amorphous SiO2 surface carrying 4.1 × 10¹⁴ OH/cm², band of the Si-O stretch of OH bonded to Si (mixed with the motion of the slab's own bonds; the lower in wavenumber of 2 such; 4 modes per cell) at the reacting site before the step O-H* + SiMe2(NMe2)2 → O-SiMe(NMe2)2* + CH4, 1.5 nm² surface cell / DFT (PBEsol) (remark: not checked against measurements; one small patch, and a learned potential made the glass; rough, from few k-points) / infrared intensity (per cell, summed over both in-plane directions): 580 km/mol
otherwise H-covered Si(001)-2×1, band of the antisymmetric deformation of GeH3 bonded to Ge (2 modes per cell) at the reacting site after the step Ge2H6(g) → Ge2H5* + H* (at the two atoms of one dimer (bare Ge and bare Ge)), 2.4 nm² cell / r2SCAN+rVV10 (remark: not checked against measurements; the product may have lower forms) / infrared intensity (per cell, field normal to the surface): 15 km/mol